First-principles data

According to r²SCAN+rVV10, Hf0.5Zr0.5O2 with the monoclinic P21/c structure, Sc acceptors on 12.5% of the cation sublattice, O-site vacancies (3.12%) providing charge compensation (in-plane lattice fixed to the polar phase's (001) plane at -2% biaxial strain, most stable orientation of this phase, one Hf14Zr14Sc4O62 special quasirandom structure) has a β of 98.0 degrees, an average volume per cation of 33.54 Å3 and a half the trace of the in-plane stress tensor (tensile positive) of -10.3 GPa.
At the ωB97X-D3(BJ) level, gaseous MoCp(allyl)(CO)2⁻ (doublet, rearranged, anion of: (allyl)dicarbonyl(cyclopentadienyl)molybdenum) shows a ZPE correction of 4.620 eV.
At the rev-vdW-DF2 level, SiMe3(OH) adsorbed on bare TiN(100) (intact molecule, surface coverage 0.86 nm^-2) (remark: the same calculation in r2SCAN+rVV10 missed its lab check) shows an electronic adsorption energy ΔE_ads, exothermic negative of -0.90 eV.
According to r²SCAN + T-matrix and Boltzmann transport, In replacing Be in wurtzite BeO (P63mc) (+1 charge state, 1 × 10²⁰ defects per cm³, excluding phonon scattering by free carriers) (remark: this method missed its lab check on dopants that give free carriers; the defect's scattering is probably a little low) has an average phonon-defect scattering rate at 3 THz due to force-constant changes only of 1.4 ns⁻¹, an average phonon-defect scattering rate at 4 THz due to force-constant changes only of 5.9 ns⁻¹, an average phonon-defect scattering rate at 6 THz due to force-constant changes only of 70 ns⁻¹, an average phonon-defect scattering rate at 8 THz due to force-constant changes only of 220 ns⁻¹, an average phonon-defect scattering rate at 12 THz due to force-constant changes only of 96 ns⁻¹ and an average phonon-defect scattering rate at 16 THz due to force-constant changes only of 82 ns⁻¹.
According to r²SCAN+rVV10, a free-standing (100) film of 6 cation layers cut from antipolar orthorhombic (Pbca) ZrO2 (indexed on a 10.1 × 5.3 × 5.1 Å cell, at +1.5% biaxial strain, bare) (remark: not checked against measurements) has a γ_surf (mean of both faces, relative to the equally strained crystal) of 2.02 J/m², an energy with respect to strain-free monoclinic bulk (P21/c) of 619.6 meV per cation, a bulk energy difference ΔE (equally strained parent crystal minus unstrained monoclinic P21/c) of 40.0 meV per cation and a magnitude of the vacuum-level offset between the two faces of 0.00 eV.
At the optB88-vdW//r²SCAN+rVV10 level, the reaction Ru(EtCp)(dmpd) → C14H19Ru* + H* (by C-H scission; Ru(EtCp)(dmpd) = (2,4-dimethylpentadienyl)(ethylcyclopentadienyl)ruthenium) on bare W(110) (1.13 nm² cell) (remark: r2SCAN+rVV10 missed its lab check on barriers; crowded by its periodic images; from a constrained structure, not a true saddle; the adsorbed molecule has a nearly broken bond) shows an energy barrier with respect to the adsorbed state of 2.10 eV.
According to r²SCAN-D4//ωB97X-D3(BJ), the gas-phase reaction MoOF4 + Si(OCH3)(OSiH3)3 → MoO(OSi(OSiH3)3)F3 + CH3F (second reactant: a molecular model of a methoxy group; surface modeled: silica) (remark: not checked against measurements; the new group bends back onto the metal, which a surface may not allow) has a ΔrH(298 K) of -9.1 kJ/mol.
According to ωB97X-D3(BJ), gaseous Ga(PH3)⁺ (singlet, cation of: (phosphine)gallium) has a ZPE correction of 0.711 eV, a lowest harmonic wavenumber ν̃_min of 180 1/cm and a highest harmonic vibrational frequency of 2532 1/cm.